Calculated properties

According to ωB97M-V/C-PCM//B3LYP-D4, the process SiH₃F + H₂O → SiH₂F(OH) + H₂ in the aqueous phase (1 M undissociated species in pure water, implicit solvent only) (remark: checked against only a few measurements) has a reaction free energy at 25 °C of -93.3 kJ mol⁻¹.

At the LC-ωPBE-D3(BJ)/SMD//B3LYP-D4 level, the aqueous reaction H3PO4 + [BF(OH)2(OSiH3)]⁻ → [P(O)(OH)2(OBF(OH)2)]⁻ + SiH3(OH) (undissociated molecules at 1 mol/L in pure water, no explicit solvent) (remark: checked against only a few measurements) shows a reaction free energy at 25 °C of -33.0 kJ mol⁻¹.